V4InAlC2 [P-6m2, no. 187] was studied in r²SCAN, where its ΔH_f equals -0.50 eV/atom.